* C₄H₄I₂ZnN₂ (Imma), under 1.5 GPa pressure: HSE06+D3(BJ) computed Eg (direct) 2.559 eV, hole conductivity effective mass (directional harmonic mean) 0.557 mₑ
* SnZnSe₂ (P3m1), under 6 GPa pressure: HSE06+D3(BJ) computed Eg (direct) 0.753 eV